Ta4Co7Ag (space group R-3m), -2% uniaxial strain along [1-100] by HSEsol → density of electronic states g(E) within roughly 0.4 eV on either side of the Fermi level 0.549 states/eV per atom, degree of spin polarisation around E_F 12.94 %, largest local magnetic moment (spin contribution) 2.100 μ_B
GaHf4O8 (space group F-43m) by HSE03 → density of electronic states g(E) within roughly 0.4 eV on either side of the Fermi level 0.215 states/eV per atom
AlCuAu2Te4 (space group Aem2), at 1.5 GPa by r2SCAN meta-GGA → density of electronic states g(E) within roughly 0.4 eV on either side of the Fermi level 0.506 states/eV per atom
Ni3RuY4 (space group I4/mmm), +1.5% biaxial strain in the (001) plane by r2SCAN meta-GGA → density of electronic states g(E) within roughly 0.4 eV on either side of the Fermi level 0.613 states/eV per atom, strain-induced change in total energy 4.206 meV/atom, avg. in-plane stress (+ = tension) 2.466 GPa
PdCo3Fe (space group P-1) by DFT (PBEsol) → density of electronic states g(E) within roughly 0.4 eV on either side of the Fermi level 1.055 states/eV per atom, degree of spin polarisation around E_F -56.53 %, largest local magnetic moment (spin contribution) 2.696 μ_B
Co3PtSi8 (space group Cmmm) by DFT-LDA → density of electronic states g(E) within roughly 0.4 eV on either side of the Fermi level 0.291 states/eV per atom
WRuO5 (space group C2/c) by LAK → density of electronic states g(E) within roughly 0.4 eV on either side of the Fermi level 0.511 states/eV per atom
Ti2VSi3C6 (space group P3m1), at 2 GPa by TASK → density of electronic states g(E) within roughly 0.4 eV on either side of the Fermi level 0.261 states/eV per atom
Ga6Hg2CdHf3 (space group C2/m), at 3 GPa by r2SCAN meta-GGA → density of electronic states g(E) within roughly 0.4 eV on either side of the Fermi level 0.295 states/eV per atom
Ni8Co2MnFe (space group P-31m) by HSE06 hybrid DFT → density of electronic states g(E) within roughly 0.4 eV on either side of the Fermi level 0.332 states/eV per atom, degree of spin polarisation around E_F -36.94 %, largest local magnetic moment (spin contribution) 3.828 μ_B
GaInMg5Ca (space group C2/c), on the lattice of CaMg5AlGa by HSE06 hybrid DFT → density of electronic states g(E) within roughly 0.4 eV on either side of the Fermi level 0.305 states/eV per atom
Al3Cu5Ru4 (space group P3m1) by HISS+SOC → density of electronic states g(E) within roughly 0.4 eV on either side of the Fermi level 0.405 states/eV per atom
MgPt2Ni (space group P4/mmm), no spin by HSE06 hybrid DFT → density of electronic states g(E) within roughly 0.4 eV on either side of the Fermi level 0.697 states/eV per atom
PuB2C (space group R-3m), +4.5% biaxial strain in the (10-10) plane, other dimensions held by DFT (PBEsol) → density of electronic states g(E) within roughly 0.4 eV on either side of the Fermi level 1.428 states/eV per atom, degree of spin polarisation around E_F 82.04 %, largest local magnetic moment (spin contribution) 4.452 μ_B, strain-induced change in total energy 51.80 meV/atom, avg. in-plane stress (+ = tension) 15.19 GPa
NpSi2 (space group C2/c) by DFT-LDA → density of electronic states g(E) within roughly 0.4 eV on either side of the Fermi level 1.883 states/eV per atom, largest local magnetic moment (spin contribution) 3.190 μ_B
In5Zn2Hf4 (space group P2/m) by HSE06 hybrid DFT → density of electronic states g(E) within roughly 0.4 eV on either side of the Fermi level 0.281 states/eV per atom
RuIr3Se8 (space group R-3) by revTPSS → density of electronic states g(E) within roughly 0.4 eV on either side of the Fermi level 0.652 states/eV per atom
Ni2VSi3 (space group Ibam) by HSE06 hybrid DFT → density of electronic states g(E) within roughly 0.4 eV on either side of the Fermi level 0.292 states/eV per atom
Al2Ag5 (space group C2/c) by AM05 → density of electronic states g(E) within roughly 0.4 eV on either side of the Fermi level 0.269 states/eV per atom
Ni9Fe2Ge (space group P4/mmm) by DFT (PBEsol) → density of electronic states g(E) within roughly 0.4 eV on either side of the Fermi level 0.827 states/eV per atom, degree of spin polarisation around E_F -41.41 %, shear modulus (VRH average) 100.1 GPa, E_VRH 260.8 GPa, elastic stiffness constant C11 309.2 GPa, elastic stiffness constant C12 178.0 GPa
Al2Au2InP5 (space group C222_1) by r2SCAN meta-GGA → density of electronic states g(E) within roughly 0.4 eV on either side of the Fermi level 0.380 states/eV per atom
Pd3Mo (space group Pm-3m) by mBEEF → density of electronic states g(E) within roughly 0.4 eV on either side of the Fermi level 0.683 states/eV per atom, largest local magnetic moment (spin contribution) 1.914 μ_B
BaCaCu8P4 (space group C2/m), +1.5% biaxial strain in the (100) plane by r2SCAN meta-GGA → density of electronic states g(E) within roughly 0.4 eV on either side of the Fermi level 0.331 states/eV per atom, strain-induced change in total energy 3.248 meV/atom, avg. in-plane stress (+ = tension) 2.076 GPa
Ni2UGe2 (space group I4/mmm), +3% biaxial strain in the (100) plane by DFT (PBEsol) → density of electronic states g(E) within roughly 0.4 eV on either side of the Fermi level 1.694 states/eV per atom, largest local magnetic moment (spin contribution) 1.845 μ_B, strain-induced change in total energy 15.06 meV/atom, avg. in-plane stress (+ = tension) 5.147 GPa
Co7Rh5 (space group P3m1) by HSE06 hybrid DFT → density of electronic states g(E) within roughly 0.4 eV on either side of the Fermi level 0.445 states/eV per atom, degree of spin polarisation around E_F -28.51 %, largest local magnetic moment (spin contribution) 2.289 μ_B
Ir4La2Si4ON (space group P4/mmm) by DFT (PBEsol) → density of electronic states g(E) within roughly 0.4 eV on either side of the Fermi level 0.351 states/eV per atom
Ru2V2Ti2NbZr (space group P-4m2) by HSE06 hybrid DFT → density of electronic states g(E) within roughly 0.4 eV on either side of the Fermi level 0.428 states/eV per atom, largest local magnetic moment (spin contribution) 2.417 μ_B
Mo3VS8 (space group Pmm2) by r2SCAN meta-GGA → density of electronic states g(E) within roughly 0.4 eV on either side of the Fermi level 0.269 states/eV per atom
VNi3 (space group R-3m) by r2SCAN meta-GGA (remark: doubtful: the average over energy may be far from the value at the Fermi level itself, and can even change the other way) → density of electronic states g(E) within roughly 0.4 eV on either side of the Fermi level 1.030 states/eV per atom
Ni5Co4Mo3 (space group P4/mmm), on the lattice of Fe3Co4Ni5 by LAK → density of electronic states g(E) within roughly 0.4 eV on either side of the Fermi level 1.163 states/eV per atom
Ti4ZrSe10 (space group P-3m1), at 3 GPa by HSE06+D3(BJ) → density of electronic states g(E) within roughly 0.4 eV on either side of the Fermi level 0.185 states/eV per atom
Fe2NbCa3S9 (space group P-3m1) by DFT (PBEsol) → density of electronic states g(E) within roughly 0.4 eV on either side of the Fermi level 0.526 states/eV per atom, degree of spin polarisation around E_F -29.94 %, largest local magnetic moment (spin contribution) 2.428 μ_B